Within rVV10, a neutral Se vacancy (site 2 of 4) in WVS2Se2 [P1] (24-atom cell, from the pure elements) is found to have a formation energy of 2.35 eV.
Within r²SCAN+rVV10, neutral Se on the Mo site (site 1 of 3) in SnMo3S6Se2 [P3m1, #156] (36-atom cell, μi = μi(pure element)) is found to have a formation energy of 5.31 eV.
Within PBEsol, neutral Zn on the La site in Zn3La2Ba [P4/mmm, #123] (24-atom cell, μi = μi(pure element)) is found to have a formation energy of 0.85 eV.
Within OFR2, a neutral vacant Nb site (next to 4 C) in AlNb3C2N2 [P3m1, #156] (32-atom cell, μi = μi(pure element)) (remark: doubtful: it includes the strain energy of another functional's geometry) is found to have a formation energy of 3.44 eV.
Within BEEF-vdW, a neutral vacant Ir site (next to 8 Al, 3 Cu and 3 Ir) in Al4CuNi2Ir [Pmm2, #25] (32-atom cell, μi = μi(pure element)) (remark: doubtful: it includes the strain energy of another functional's geometry) is found to have a formation energy of 1.55 eV.
Within r2SCAN, a neutral vacant Mn site in GaMnVC [P-3m1, #164] (32-atom cell, μi = μi(pure element)) is found to have a formation energy of 2.14 eV.
A neutral vacant As site in cubic Yb4As3 (28-atom simulation cell, As-rich chemical potentials) was studied in HSE06 (remark: doubtful: it includes the strain energy of another functional's geometry), where its formation energy equals 0.28 eV.
Within PET-OMat-S (machine-learned potential), neutral Ru on the Ti site (8-fold site) in Ru2TaTi3 [P4/mmm, #123] (24-atom cell, μi = μi(pure element)) is found to have a formation energy of 2.58 eV.
Neutral Ga on the P site (next to 4 Ga) in Al3Ga2InP6 [P3m1, #156] (48-atom cell, μi = μi(pure element)) was studied in HSE06 (remark: doubtful: it includes the strain energy of another functional's geometry), where its formation energy equals 2.84 eV.
The neutral Cl self-interstitial in InCdRbCl6 [P312, #149] (27-atom cell, μi = μi(pure element)) was studied in r2SCAN, where its formation energy equals 0.74 eV.
A neutral vacant Se site (site 4 of 5) in a sheet of SnZr4Se10 (30-atom cell, μi = μi(pure element)) was studied in r²SCAN+SOC (remark: doubtful: it includes the strain energy of another functional's geometry), where its formation energy equals 1.20 eV.
A neutral vacant Sn site (site 2 of 5) in Sn5Cu2AgAu4 [P3m1, #156] (36-atom cell, μi = μi(pure element)) was studied in r²SCAN+D3(BJ) (remark: doubtful), where its formation energy equals 1.18 eV.
A neutral vacant La site in Sn6LaMg [P4/mmm, #123] (32-atom cell, μi = μi(pure element)) was studied in SevenNet-0 (machine-learned potential), where its formation energy equals 2.76 eV.
Within r2SCAN, a neutral vacant Zr site in Ir4ZrMg3 [Im-3m, #229] (32-atom cell, μi = μi(pure element)) is found to have a formation energy of 5.70 eV.
Within vdW-DF3-opt2, a neutral interstitial F atom in GaB4P5 [Imm2, #44] (30-atom cell, μi = μi(pure element)) (remark: doubtful: it includes the strain energy of another functional's geometry) is found to have a formation energy of 0.54 eV.
A neutral Pt vacancy (site 5 of 5) in RuPt14Pd [P4/mmm] (32-atom cell, from the pure elements) was studied in HSE06 (remark: doubtful: it includes the strain energy of another functional's geometry), where its formation energy equals 0.98 eV.
Within r2SCAN, neutral Zn on the Fe site in Zn3FeY4 [P4/mmm, #123] (32-atom cell, μi = μi(pure element)) (remark: doubtful: the run may have ended in a false, metastable or unconverged electronic or spin state) is found to have a formation energy of -1.64 eV.
Within r2SCAN, a neutral Se vacancy (site 2 of 4) in Pb7SnSe8 [P-1] (32-atom cell, from the pure elements) (remark: doubtful) is found to have a formation energy of 2.40 eV.
A neutral vacant Ni site (site 2 of 4) in Ni8LaCa3 [R3m, #160] (36-atom cell, μi = μi(pure element)) was studied in LDA (remark: doubtful: it includes the strain energy of another functional's geometry), where its formation energy equals 1.55 eV.
Within MS2, a neutral vacant Sn site (8-fold site) in shandite-type Sn2Co3S2 (28-atom cell, μi = μi(pure element)) (remark: doubtful: it includes the strain energy of another functional's geometry) is found to have a formation energy of 2.06 eV.
A neutral vacant vanadium site in GaFeV3Se8 [R3m, #160] (26-atom cell, μi = μi(pure element)) was studied in r²SCAN+rVV10 (remark: doubtful: it includes the strain energy of another functional's geometry), where its formation energy equals 3.14 eV.
Neutral Cr on the Zn site in Al3CrZn2O8 [R-3m, #166] (28-atom cell, μi = μi(pure element)) was studied in HSE06 (remark: doubtful: it includes the strain energy of another functional's geometry), where its formation energy equals 0.83 eV.
Within PET-MAD-S 1.6 (machine-learned potential), a neutral In vacancy (site 4 of 4) in Mg2In9Sn [P4/mmm] (24-atom cell, from the pure elements) is found to have a formation energy of 0.28 eV.
A neutral vacant Si site in SiBi3O7 [P63, #173] (44-atom cell, μi = μi(pure element)) was studied in PBEsol, where its formation energy equals 10.20 eV.
Within PBEsol, a neutral vacant Ba site in ordered BaMg1.5Zn0.5 [R-3m, #166] (24-atom cell, μi = μi(pure element)) is found to have a formation energy of 1.30 eV.
Within r2SCAN, neutral Au on the Zr site in Zn3AuNiPtZr3 [P3, #143] (27-atom cell, μi = μi(pure element)) is found to have a formation energy of 1.74 eV.
Within r²SCAN-L, a neutral vacant C site (next to 3 Hf and 3 Zr) in ZrHf2C3 [C2/m, #12] (24-atom cell, μi = μi(pure element)) (remark: doubtful: it includes the strain energy of another functional's geometry) is found to have a formation energy of 1.78 eV.
A neutral vacant Al site (5-fold site) in Al6AgSr [P4/mmm, #123] (32-atom cell, μi = μi(pure element)) was studied in HSE06 (remark: doubtful: it includes the strain energy of another functional's geometry), where its formation energy equals 1.22 eV.
Within N12, neutral Ca on the Pt site (8-fold site) in AgPt3Ca4 [R-3m, #166] (32-atom cell, μi = μi(pure element)) (remark: doubtful: it includes the strain energy of another functional's geometry) is found to have a formation energy of 2.18 eV.
Within GAM, a neutral Ag-on-Bi antisite in Ag3Bi3ZrS8 [R-3m] (30-atom cell, from the pure elements) (remark: doubtful: it includes the strain energy of another functional's geometry) is found to have a formation energy of 1.59 eV.
Neutral Pt on the Si site in PtTiSi [P63mc, #186] (36-atom cell, μi = μi(pure element)) was studied in mBEEF (remark: doubtful: it includes the strain energy of another functional's geometry), where its formation energy equals 0.54 eV.
A neutral vacant Ti site in FeTiBa2O6 [Fm-3m, #225] (40-atom cell, μi = μi(pure element)) was studied in SOGGA (remark: doubtful: it includes the strain energy of another functional's geometry), where its formation energy equals 9.58 eV.